Simulation summary

β-Si3N4(0001) with 6.0 OH and 6.0 NH per nm², carrying the product of Ru(dmbd)(CO)3 → Ru(dmbd)(CO)2* + CO, H2 adsorbed, slab cell with a surface area of 1.50 nm² / transition-state theory on r²SCAN+rVV10 (remark: not checked against measurements; the slab has a lower form) / log10 of the prefactor of molecular desorption in s⁻¹ at 250 °C 12.7 / lg(k_des/s⁻¹), molecular desorption, T = 150 °C 12.9 / lg(k_des/s⁻¹), molecular desorption, T = 250 °C 12.9 / lg(k_des/s⁻¹), molecular desorption, T = 350 °C 12.9 / lg(k_des/s⁻¹), molecular desorption, T = 450 °C 12.8
amorphous HfO₂ with 6.7 OH/nm², tetrakis(dimethylamido)hafnium adsorbed on a full inhibitor layer of CF3COOH (bound by CF3COOH + OH* → C2O2F3* + H2O; 4.2 per nm²), slab cell with a surface area of 1.19 nm² / transition-state theory on r²SCAN+rVV10 (remark: not checked against measurements; one patch of a glass that a learned potential made; with estimated vibrations) / log10 of the prefactor of molecular desorption in s⁻¹ at 250 °C 19.1
methylated amorphous SiO2 (a model of SiOCH), with 2.8 Si-CH3 and 1.4 OH per nm², carrying the product of O-H* + Ru(cymene)(chd) → O-Ru(cymene)(chd·H)*, H2 adsorbed, slab cell with a surface area of 1.45 nm² / transition-state theory on r²SCAN+rVV10 (remark: not checked against measurements; one patch of a glass that a learned potential made; the slab may have a lower form) / log10 of the prefactor of molecular desorption in s⁻¹ at 250 °C 12.9 / lg(k_des/s⁻¹), molecular desorption, T = 250 °C 13.0 / lg(k_des/s⁻¹), molecular desorption, T = 350 °C 13.0 / lg(k_des/s⁻¹), molecular desorption, T = 450 °C 12.9
TiN(100) (clean surface), MoO2Cl2 adsorbed on a full inhibitor layer of trichloro(propyl)silane (bound by Si(nPr)Cl3 → SiC3H7Cl2* + Cl*; 1.7 per nm²), slab cell with a surface area of 1.78 nm² / transition-state theory on r²SCAN+rVV10 (remark: not checked against measurements; with estimated vibrations) / log10 of the prefactor of molecular desorption in s⁻¹ at 400 °C 19.1
clean (111) facet of Cu, H2 adsorbed on a full inhibitor layer of butylphosphonic acid (bound by BuPO3H2 → PC4H10O3* + ½ H2; 5.4 per nm²), slab cell with a surface area of 1.48 nm² / transition-state theory on r²SCAN+rVV10 (remark: this method missed its lab check on layers' densities and losses; includes a rearrangement of the surface) / log10 of the prefactor of molecular desorption in s⁻¹ at 250 °C 11.3 / lg(k_des/s⁻¹), molecular desorption, T = 150 °C 12.0 / lg(k_des/s⁻¹), molecular desorption, T = 250 °C 11.9 / lg(k_des/s⁻¹), molecular desorption, T = 350 °C 11.8 / lg(k_des/s⁻¹), molecular desorption, T = 450 °C 11.7
amorphous MoO₃ with an OH density of 4.1 nm⁻², as a model of native Mo oxide, tetrakis(dimethylamido)hafnium adsorbed on a full inhibitor layer of butanethiol (bound by BuSH + OH* → C4H9S* + H2O; 4.1 per nm²), slab cell with a surface area of 1.46 nm² / transition-state theory on r²SCAN+rVV10 (remark: not checked against measurements; one patch of a glass that a learned potential made; with estimated vibrations) / log10 of the prefactor of molecular desorption in s⁻¹ at 250 °C 19.1
clean (110) facet of W, H2 adsorbed on a full inhibitor layer of bis(dimethylamino)dimethylsilane (bound by SiMe2(NMe2)2 → SiC4H12N* + C2H6N*; 1.3 per nm²), slab cell with a surface area of 1.48 nm² / transition-state theory on r²SCAN+rVV10 (remark: this method missed its lab check on layers' densities and losses) / log10 of the prefactor of molecular desorption in s⁻¹ at 250 °C 11.7 / lg(k_des/s⁻¹), molecular desorption, T = 150 °C 12.2 / lg(k_des/s⁻¹), molecular desorption, T = 250 °C 12.1 / lg(k_des/s⁻¹), molecular desorption, T = 350 °C 12.0 / lg(k_des/s⁻¹), molecular desorption, T = 450 °C 11.9
bare Mo(110), H2 adsorbed on a full inhibitor layer of diethyl sulfide (bound by Et2S → C2H5S* + C2H5*; 2.6 per nm²), 1.54 nm² cell / transition-state theory on r²SCAN+rVV10 (remark: this method missed its lab check on layers' densities and losses; the reference surface relaxed to a lower form) / log10 of the prefactor of molecular desorption in s⁻¹ at 250 °C 11.8 / lg(k_des/s⁻¹), molecular desorption, T = 150 °C 12.3 / lg(k_des/s⁻¹), molecular desorption, T = 250 °C 12.2 / lg(k_des/s⁻¹), molecular desorption, T = 350 °C 12.1 / lg(k_des/s⁻¹), molecular desorption, T = 450 °C 12.0